DFT results

crystal  symmetry  system  functional  mean nearest-neighbor separation [Å]  shortest Pb nearest-neighbour distance [Å]  longest center-to-vertex distance in the Pb coordination polyhedron [Å]
tetragonal lead(II) titanate  P4mm, no. 99  uniaxial [100] strain of -3.6%, laterally clamped  r2SCAN  1.983  2.487  2.743